Crystal; Symmetry; System; Theory; Remark; Result
ScHf2Fe3; #123; (001) slab, terminated by Fe over Hf; DFT-r2SCAN; -; vacuum work function 3.87 eV
CsLiCdP2O7; Pmc21; (210) surface, ending in half a plane of O over half a plane of Cs2Li4O4, half a plane of O and O; DFT-r2SCAN; -; out-of-plane displacement of outer oxygen atoms (positive away from the slab centre) 0.05 angstrom
CrThS3; #62; (001) slab, terminated by Th over 2 S and, on the other side, terminated by S over 2 Cr; DFT-r2SCAN; -; "avg. surface energy γs 0.88 J m⁻²; mean tensile surface stress τ (in-plane average) 0.0 N/m"
SrSnTeO6; P312; Li on Sr's site; r²SCAN with HSE06 band edges; further charges may be stable; "ZPL of the conduction-band-to-defect transition (initial charge state 0) 3.17 eV; E_rel (e⁻ capture at q = 0) 1.23 eV; free-to-bound emission peak (radiative electron capture, initial q = 0) 1.94 eV; emission FWHM at 300 K for electron capture in charge state 0 0.70 eV"
LiAuF4; #15; point defect S_F, site 8f at 0.11 0.1 0.68; DFT-HSE06; -; "E(+1/+2) - E_VBM 1.08 eV; E_CBM - E(+1/+2) 3.26 eV; E(0/+1) - E_VBM 2.06 eV; E_CBM - E(0/+1) 2.28 eV; E(-1/0) - E_VBM 3.15 eV; E_CBM - E(-1/0) 1.18 eV"
Er(OH)3; #176; (11-20) slab, terminated by 2 H over O and O, from the bulk band edges; DFT-r2SCAN; 4f levels left out; ionization potential (IP) 5.77 eV
Hf0.481Zr0.519Se2; P-3m1; random alloy; DFT-HSE06; -; calculated bandgap energy 1.04 eV
Sr3IrO6; #14; (10-1) slab, terminated by O over O; DFT-r2SCAN; -; local moment on the iridium atoms nearest the surface 1.01 Bohr magnetons
lithiotantite (LiTa3O8); -; (10-1) slab, terminated by O over 2 O and O, from the bulk band edges; DFT-r2SCAN; -; ionization potential (IP) 9.18 eV
Sr2Zr3O8; #12; point defect Li_Sr, in the growth that favours it most; r²SCAN with HSE06 band edges; further charges may be stable; "formation energy at the VBM for charge state +1 1.87 eV; formation energy at the VBM for charge state 0 2.37 eV; formation energy at the VBM for charge state -1 3.56 eV"
Bi2Mg4O9; #165; point defect Li_Mg, site 4d at 1/3 2/3 0.31; r²SCAN with HSE06 band edges; -; "no. of unpaired electrons for defect charge +2 1; no. of unpaired electrons for defect charge +1 0.00; no. of unpaired electrons for defect charge 0 1; no. of unpaired electrons for defect charge -1 0.00"
KLiTe; #129; Li hopping between interstitial positions, ion charge: 1, path: the easiest; r²SCAN+rVV10 on a learned potential's paths; -; migration barrier 0.40 eV
CuC4N2H4Cl2; #12; (001) slab, terminated by Cl over 2 H, from the bulk band edges; DFT-HSE06; -; CBM depth below vacuum 4.91 eV
InSbTe2; #11; -; r²SCAN+rVV10; -; "layer thickness d (between outermost atomic centres) 9.33 angstrom; relaxation strain of the exfoliated layer 0.0 %; bulk interlayer spacing 12.61 angstrom; shortest interlayer contact distance d_min 3.94 angstrom"
Fe6AlSi; #123; Al–Si antisite pair, charge: 0; DFT-r2SCAN; -; swap energy ΔE_swap for two nearby atoms 0.05 eV
Ba2SnS4; P21/c; (010) surface, ending in S over S, from the bulk band edges; DFT-HSE06; -; ionization potential (IP) 6.33 eV